Task: estimate the HSE result for H interstitial near the amorphous Al$_{2}$O$_{3}$/amorphous InGaZn$_{4}$O$_{7}$ interface (amorphous InGaZn$_{4}$O$_{7}$ layer, 1.2 Å away from interface 1, bonded to 1 oxygen when the charge is +1 and to 1 indium when it is -1) (remark: one site in one model; its depth differs with its charge; this method missed its lab check).
Answer: effective Hubbard correlation energy U of the defect at charge 0 -3.43 eV